Simulation summary

Within r²SCAN+rVV10//rev-vdW-DF2, atomic Cl adsorbed on Ni/Si-terminated NiSi(111) precovered with 1.9 (EtCp) per nm² (1.54 nm² of surface per periodic cell) (remark: the same calculation in rev-vdW-DF2 missed its lab check on clean surfaces) is found to have a chemisorption or physisorption energy (negative if bound) of -4.07 eV.
adsorbed HI on tetragonal WSi2(112) (Si termination, 6.4 I/nm² preadsorbed) (1.24 nm² of surface per periodic cell) was studied in optB88-vdW//rev-vdW-DF2 (remark: the same calculation in rev-vdW-DF2 missed its lab check on clean surfaces; the surface itself rearranges), where its chemisorption or physisorption energy (negative if bound) equals -0.34 eV.
adsorbed HBr on a GaN(0001) surface with H on 75% of the top Ga atoms (0.95 intact molecules per nm²) was studied in ωB97M-V//r²SCAN+rVV10 (remark: not checked against measurements; the slab has an unscreened polarization field; at best metastable, as a reacted form is lower in r2SCAN+rVV10), where its E_slab+ads − E_slab − E_ads,free equals -0.12 eV.
NH2 on clean RuO2(110) (0.85 intact molecules per nm²) was studied in rev-vdW-DF2 (remark: the same calculation in r2SCAN+rVV10 missed its lab check), where its E_slab+ads − E_slab − E_ads,free equals -2.78 eV.
Pt(111) with adsorbed CH3C(CH3)O was studied in RPBE//rev-vdW-DF2 (remark: the same calculation in rev-vdW-DF2 missed its lab check), where its chemisorption or physisorption energy (negative if bound) equals 0.15 eV and its formation energy w.r.t. CH4(g) + H2O(g) + H2(g) equals 3.33 eV.
Ti(OiPr)4 adsorbed on fluorinated bixbyite Y2O3(111), with 3.1 bridging F per nm² (0.52 intact molecules per nm²) was studied in rev-vdW-DF2//r²SCAN+rVV10 (remark: not checked against measurements), where its E_slab+ads − E_slab − E_ads,free equals -2.73 eV.
Ru(acac)2(CO)2 adsorbed on Al-terminated RuAl(100) precovered with 11.2 H per nm² (1.61 nm² cell, acac: acetylacetonate) was studied in rev-vdW-DF2 (remark: this method missed its lab check on clean surfaces), where its chemisorption or physisorption energy (negative if bound) equals -5.19 eV and its change in adsorbate binding energy from the clean surface (positive = weakened, negative = strengthened) equals -0.68 eV.
Within rev-vdW-DF2, CH3CHCH2 adsorbed on Ir(211) precovered with 7.3 CO per nm² (1.09 nm² cell) (remark: this method missed its lab check on clean surfaces; the layer rearranges into a higher form than its reference, and a lower one may exist; the layer has a lower arrangement that the search missed) is found to have a chemisorption or physisorption energy (negative if bound) of -1.46 eV and a change in adsorbate binding energy from the clean surface (positive = weakened, negative = strengthened) of 0.54 eV.